Computed values

orthorhombic Ca₆MgIn₅ (Cmmm)
functional: r2SCAN
wavelength (dip in reflectance): 580 nm
reflectance (dip in reflectance): 54 %

RbCuH2 (Fddd)
functional: r2SCAN
hole mass (along a): 0.56 m_e
hole mass (along c): 2.7 m_e
hole mass (along b): 10 m_e

tetragonal Sc₂HfNbO (P4/mmm)
functional: r2SCAN
electrons per atom (filled shells, Sc 3d): 1.8
band centre from the Fermi level (filled shells, Sc 3d): -1.60 eV
electrons per atom (filled shells, Hf 5d): 2.9
band centre from the Fermi level (filled shells, Hf 5d): -1.56 eV
electrons per atom (filled shells, Nb 4d): 4.5
band centre from the Fermi level (filled shells, Nb 4d): -1.02 eV

triclinic Ra₂CrN₃ (P-1)
functional: r2SCAN
electron mass (at 18° from c): 0.89 m_e
electron mass (at 13° from [1−10]): 1.2 m_e
electron mass (at 16° from [110]): 1.9 m_e